Within WC, Br3CsYb (space group Pm-3m, #221) is found to have an isotropic shear modulus μ (Hill approximation) of 12.26 GPa, an aggregate Young's modulus Y (VRH) of 31.84 GPa, an elastic tensor component C11 of 58.69 GPa, an elastic tensor component C12 of 10.27 GPa, an elastic tensor component C44 of 7.48 GPa and a Poisson's ratio νH in the Hill approximation of 0.299.
BiP4Sb3Se4 (space group P1, #1) was studied in MACE-MPA-0+D3(BJ) (machine-learned potential), where its isotropic shear modulus μ (Hill approximation) equals 12.26 GPa, its aggregate Young's modulus Y (VRH) equals 30.90 GPa and its Poisson's ratio νH in the Hill approximation equals 0.260.
Within PET-MAD-S 1.6 (machine-learned potential), Hf2N5NbTi2 (space group R-3m, #166) is found to have an isotropic shear modulus μ (Hill approximation) of 131.1 GPa, an aggregate Young's modulus Y (VRH) of 330.9 GPa, an elastic tensor component C11 of 386.6 GPa, an elastic tensor component C12 of 123.6 GPa, an elastic tensor component C13 of 174.5 GPa and an elastic tensor component C33 of 367.8 GPa.
Within SevenNet-l3i5 (machine-learned potential), MoNi2Ti4W (space group P4/mmm, #123) is found to have an isotropic shear modulus μ (Hill approximation) of 50.05 GPa, an aggregate Young's modulus Y (VRH) of 137.1 GPa, an elastic tensor component C11 of 258.2 GPa, an elastic tensor component C12 of 130.2 GPa, an elastic tensor component C13 of 145.0 GPa and an elastic tensor component C33 of 226.6 GPa.
Within MACE-MPA-0 (machine-learned potential), Al6Pt5 (space group Immm, #71) is found to have an isotropic shear modulus μ (Hill approximation) of 46.73 GPa, an aggregate Young's modulus Y (VRH) of 128.2 GPa, a Poisson's ratio νH in the Hill approximation of 0.371, a vL (polycrystal) of 4.509 km s⁻¹, an isotropic aggregate VS of 2.040 km s⁻¹ and a θD^el of 275.9 K.
Within PET-OMat-S (machine-learned potential), Au15AgSn4 (space group P4/mmm) (on the lattice of Pd15AgSn4) is found to have an isotropic shear modulus μ (Hill approximation) of 23.38 GPa, an aggregate Young's modulus Y (VRH) of 67.96 GPa, an elastic tensor component C11 of 269.3 GPa, an elastic tensor component C12 of 229.4 GPa, an elastic tensor component C13 of 232.9 GPa and an elastic tensor component C33 of 262.2 GPa.
Within DFT (PBEsol), cubic perovskite F3NiTl (remark: not the ground state) is found to have an isotropic shear modulus μ (Hill approximation) of 36.28 GPa, an aggregate Young's modulus Y (VRH) of 95.84 GPa, an elastic tensor component C11 of 143.2 GPa, an elastic tensor component C12 of 62.21 GPa, an elastic tensor component C44 of 33.71 GPa and a highest spin magnetic moment among all atomic sites of 1.720 Bohr magnetons.
Within r2SCAN meta-GGA, Mg2O6TaY (space group R3, #146) is found to have an isotropic shear modulus μ (Hill approximation) of 82.27 GPa, an aggregate Young's modulus Y (VRH) of 208.9 GPa, an elastic tensor component C11 of 283.3 GPa, an elastic tensor component C12 of 119.8 GPa and an elastic tensor component C13 of 83.76 GPa.
Within DFT (PBEsol), CdPb4S3Se2 (space group I4/mmm, #139) is found to have an isotropic shear modulus μ (Hill approximation) of 26.94 GPa, an aggregate Young's modulus Y (VRH) of 69.09 GPa, an elastic tensor component C11 of 88.87 GPa, an elastic tensor component C12 of 52.40 GPa, an elastic tensor component C13 of 16.04 GPa and an elastic tensor component C33 of 129.4 GPa.
Within PET-OMat-S (machine-learned potential), Co7CuMoTa3 (space group P3m1, #156) is found to have an isotropic shear modulus μ (Hill approximation) of 87.77 GPa, an aggregate Young's modulus Y (VRH) of 231.1 GPa, an elastic tensor component C11 of 358.0 GPa, an elastic tensor component C12 of 137.7 GPa, an elastic tensor component C13 of 138.1 GPa and an elastic tensor component C33 of 348.0 GPa.
Within MACE-MPA-0 (machine-learned potential), Co2GePSr (space group Fmm2, #42) (Fmm2 order) is found to have an isotropic shear modulus μ (Hill approximation) of 34.55 GPa, an aggregate Young's modulus Y (VRH) of 88.31 GPa, a largest normal-mode wavenumber at the simulation cell's Brillouin-zone center of 346.3 cm^-1, an energy difference ΔE with respect to the I4mm ordered configuration of 6.638 meV/atom, a Poisson's ratio νH in the Hill approximation of 0.278 and a vL (polycrystal) of 4.362 km s⁻¹.
Within PET-OMat-S (machine-learned potential), Rb2NiBrCl2I (space group Amm2) is found to have an isotropic shear modulus μ (Hill approximation) of 5.96 GPa, an aggregate Young's modulus Y (VRH) of 14.81 GPa, a Poisson's ratio νH in the Hill approximation of 0.243, a vL (polycrystal) of 2.312 km s⁻¹, an isotropic aggregate VS of 1.347 km s⁻¹ and a θD^el of 133.9 K.
Within PET-OMat-S (machine-learned potential), AuCuMn2N (space group P4/mmm, #123) is found to have an isotropic shear modulus μ (Hill approximation) of 58.05 GPa, an aggregate Young's modulus Y (VRH) of 150.3 GPa, a Poisson's ratio νH in the Hill approximation of 0.295, a vL (polycrystal) of 4.397 km s⁻¹, an isotropic aggregate VS of 2.372 km s⁻¹ and a θD^el of 340.8 K.
Within MACE-MPA-0 (machine-learned potential), CdLa2MnO6 (space group R-3) is found to have an isotropic shear modulus μ (Hill approximation) of 22.34 GPa, an aggregate Young's modulus Y (VRH) of 63.34 GPa, an elastic tensor component C11 of 208.9 GPa, an elastic tensor component C12 of 116.2 GPa, an elastic tensor component C13 of 77.91 GPa and an elastic tensor component C33 of 201.8 GPa.
Within rev-vdW-DF2, SrIn2O4 (space group R-3m) (on the lattice of SrBi2O4) (remark: doubtful: a control may not isolate what it is meant to, or may not be quite as described) is found to have an isotropic shear modulus μ (Hill approximation) of 27.03 GPa, an aggregate Young's modulus Y (VRH) of 63.05 GPa, an elastic tensor component C11 of 52.11 GPa, an elastic tensor component C12 of 5.44 GPa, an elastic tensor component C13 of 19.88 GPa and an elastic tensor component C33 of 119.4 GPa.
Mn2NbV3 (space group P4/mmm, #123) was studied in SevenNet-l3i5 (machine-learned potential), where its isotropic shear modulus μ (Hill approximation) equals 49.45 GPa, its aggregate Young's modulus Y (VRH) equals 136.5 GPa, its elastic tensor component C11 equals 286.8 GPa, its elastic tensor component C12 equals 176.8 GPa, its elastic tensor component C13 equals 164.0 GPa and its elastic tensor component C33 equals 191.0 GPa.